Calculated properties

Compound; Space group; Case; Method; Result
Ga2Al7; Immm; (110) surface; r2SCAN; WF 4.3 eV
Ba4ScHfTa2O12; R-3m; -; r2SCAN; ΔHf -3.4 eV atom⁻¹
rhombohedral O6 Sb1 Sc1 Zn2(10-17) surface; R3; -; r2SCAN; E_surf 1.5 J m-2
Y3RhC4; Immm; -; r²SCAN+rVV10; cell volume per atom 14 Å³/atom
Ta5Nb3C4; Pm; -; r2SCAN; "mass density 12.28 g/cm³; energy above the lowest-energy combination of other phases 2 meV per atom; cohesive energy 8.12 eV atom⁻¹; DOS at the Fermi level 0.19 per eV per atom"
hexagonal Cs1 Gd1 O2; P63/mmc; -; HSE06; magnetic moment per atom 0.0 μ_B/atom
orthorhombic C3 Mn7; Pnma; -; r2SCAN; "largest site-resolved magnetic moment 3.10 μB; spontaneous magnetization 0.00 T; magnitude of the spin polarization at the Fermi level 0.00 %"
monoclinic Ca1 Cd3 Cl1 H1 Hg3 O7; C2/m; -; HSE06; theoretical minimum direct energy gap 1.99 eV
GaMoO3; C2/m; -; r²SCAN+U; "weighted surface energy γ̄ (Wulff shape) 1.25 J m-2; percentage area of the main crystallographic form in the equilibrium habit 33 %; flatness of the equilibrium crystal shape 1.68; elongation of the equilibrium crystal habit 1.15; ECS sphericity 0.84; formation energy E_f of 5 nm NPs -1.925 eV atom⁻¹"
hexagonal manganese monogermanide(11-22) surface; P63/mmc; -; r2SCAN; E_surf 1.3 J m-2
rhombohedral Ir2 Se3 Si3(10-14) surface; R-3; -; r²SCAN+rVV10; E_surf 1.4 J m-2
Hf3GeO8; I-42m; (110) surface; r2SCAN; E_surf 1.6 J m-2